Formula; System; Theory; Remark; Result
free-standing ZrO2 slab (parent phase: tetragonal P42/nmc, orientation: (110), cation layers: 6); O exchanged for NH on both surfaces at 1 per 26 Å² each, indexed to lattice parameters 3.6, 3.6 and 5.2 Å; one-shot HSE06 on r2SCAN+rVV10 orbitals and geometries; "not checked against measurements; it may have no barrier to the lower form; sensitive to the arrangement of H; only metastable; the k-mesh can miss a band edge"; bulk-referenced electron affinity (average of the two surfaces) 2.06 eV
a free-standing (111) film of 3 cation layers cut from polar orthorhombic (Pca21) HfO2; polar axis c, with 4 H2O taken up on each face and 1 × (H⁺ taken off on the positive face and H⁺ added on the negative face) per 45 Å² cell; HSE06 on r2SCAN+rVV10 geometries; "not checked against measurements; some molecules are loosely bound and turn easily; sensitive to the arrangement of H; the k-mesh can miss a band edge"; "electron affinity χ of the positively poled surface, referenced to the bulk conduction band minimum 0.82 eV; χ (bulk CBM, P⁻ surface) -0.10 eV"
free-standing Hf0.5Zr0.5O2 slab (parent phase: tetragonal P42/nmc, orientation: (001), cation layers: 6); hkl relative to a 3.6 Å × 3.6 Å × 5.2 Å cell, alternating Hf and Zr cation planes, each surface covered with 2 NH3 per 26 Å² cell; one-shot HSE06 on r2SCAN+rVV10 orbitals and geometries; "not checked against measurements; it may have no barrier to the lower form; sensitive to the arrangement of H; only metastable; the k-mesh can miss a band edge"; bulk-referenced electron affinity (average of the two surfaces) -0.64 eV
freestanding anatase-phase (I41/amd) TiO2 nanosheet with (112) faces and 2 cation layers; without adsorbed species; one-shot HSE06 on r2SCAN+rVV10 orbitals and geometries; "not checked against measurements; the film left that phase as it relaxed, and what it became depends on the search; one-shot gaps come out too wide in this compound; the k-mesh can miss a band edge"; "electron affinity averaged over both surfaces 3.73 eV; calculated VBM–CBM gap (counting any surface states) 5.6 eV"